PtMn (P4/mmm), Ta substituting for Mn, 1 in 16 by AM05 -> spin polarisation near the Fermi level -5.55 %, net spin moment of the cell 4.056 μB, largest spin moment on one atom 3.488 μB